Calculated properties

* H<sub>2</sub> on unpassivated, bare Mo(110), molecularly adsorbed at 0.89 per nm²: vdW-DF2 (remark: at best metastable, as a reacted form is lower in r2SCAN+rVV10) length of the shortest adsorbate-to-surface H-Mo bond 2.04 Å